gas-phase dissociative ionization e⁻ + Zr(NMe2)2(OH)2 → Zr(NMe2)(OH)2 + NMe2⁺ (rearranged) + 2 e⁻ / B2GP-PLYP-D3(BJ)//ωB97X-D3(BJ) (remark: not checked against measurements) / thermodynamic threshold energy at 0 K: 9.48 eV
gas-phase ion-pair formation e⁻ + La(NH2)(NMe2)2 → La(NH2)(NMe2)⁺ + NMe2⁻ + e⁻ / B2GP-PLYP-D3(BJ)//ωB97X-D3(BJ) (remark: not checked against measurements) / thermodynamic threshold energy at 0 K: 7.75 eV
the gas-phase dissociative ionization e⁻ + AlH(SMe) → AlH + SMe⁺ (rearranged) + 2 e⁻ / CCSD(T)//ωB97X-D3(BJ) (remark: not checked against measurements) / thermodynamic threshold energy at 0 K: 10.24 eV
gas-phase ion-pair formation e⁻ + TeH(hmds) → TeH⁻ + hmds⁺ (rearranged) + e⁻, hmds: bis(trimethylsilyl)amido / PBE0-D3(BJ)//ωB97X-D3(BJ) (remark: not checked against measurements) / thermodynamic threshold energy at 0 K: 5.89 eV
gas-phase ion-pair formation e⁻ + MgCp(tBu) → Mg(tBu)⁺ + Cp⁻ + e⁻ / r2SCAN-D4//ωB97X-D3(BJ) (remark: not checked against measurements) / thermodynamic threshold energy at 0 K: 8.00 eV
gas-phase ion-pair formation e⁻ + Pt(CO)2(py) → Pt(CO)(py)⁻ + CO⁺ + e⁻, py: pyridine / B2GP-PLYP-D3(BJ)//ωB97X-D3(BJ) (remark: not checked against measurements) / thermodynamic threshold energy at 0 K: 13.94 eV
gas-phase dissociative electron attachment e⁻ + Ti(NEt2)4 → Ti(NEt2)3 + NEt2⁻ / B2GP-PLYP-D3(BJ)//ωB97X-D3(BJ) (remark: not checked against measurements) / thermodynamic threshold energy at 0 K: 2.92 eV
gas-phase dissociative ionization e⁻ + TiH(vinyl)3 → TiH(vinyl)2⁺ + C2H3 + 2 e⁻ / B2GP-PLYP-D3(BJ)//ωB97X-D3(BJ) (remark: not checked against measurements) / thermodynamic threshold energy at 0 K: 9.64 eV
the gas-phase ion-pair formation e⁻ + MoO2(NH2)(iPr-amd) → MoO(NH2)(iPr-amd)⁺ + O⁻ + e⁻, iPr-amd: N,N'-diisopropylacetamidinato / PBE0-D3(BJ)//ωB97X-D3(BJ) (remark: not checked against measurements) / thermodynamic threshold energy at 0 K: 10.02 eV
gas-phase ion-pair formation e⁻ + Ni(vtms)(CO)3 → Ni(vtms)(CO)2⁻ + CO⁺ + e⁻, vtms: vinyltrimethylsilane / PBE0-D3(BJ)//ωB97X-D3(BJ) (remark: not checked against measurements; the double hybrid and the other functionals disagree) / thermodynamic threshold energy at 0 K: 14.06 eV
the gas-phase dissociative electron attachment e⁻ + Si(tBu)Cl3 → SiCl3⁻ + tBu / CCSD(T)//ωB97X-D3(BJ) (remark: not checked against measurements) / thermodynamic threshold energy at 0 K: 0.84 eV
gas-phase dissociative ionization e⁻ + TeCl(NEt2) → Te(NEt2) + Cl⁺ + 2 e⁻ / r2SCAN-D4//ωB97X-D3(BJ) (remark: not checked against measurements) / thermodynamic threshold energy at 0 K: 15.75 eV
the gas-phase dissociative ionization e⁻ + TiCp(NMe2) → TiCp + NMe2⁺ (rearranged) + 2 e⁻ / PBE0-D3(BJ)//ωB97X-D3(BJ) (remark: not checked against measurements; a ground state's spin is unsure) / thermodynamic threshold energy at 0 K: 9.46 eV
gas-phase dissociative electron attachment e⁻ + TiPh(OMe)3 → Ti(OMe)3 + Ph⁻ / r2SCAN-D4//ωB97X-D3(BJ) (remark: not checked against measurements) / thermodynamic threshold energy at 0 K: 2.00 eV
polar dissociation of an isolated SeH(NiPr₂) molecule to Se(NiPr₂)⁺ and H⁻ by electron impact / r2SCAN-D4//ωB97X-D3(BJ) (remark: not checked against measurements) / thermodynamic threshold energy at 0 K: 9.10 eV
the gas-phase dissociative ionization e⁻ + NbCl4(NEtMe) → NbCl3(NEtMe)⁺ + Cl + 2 e⁻ / ωB97M-V//ωB97X-D3(BJ) (remark: not checked against measurements) / thermodynamic threshold energy at 0 K: 9.98 eV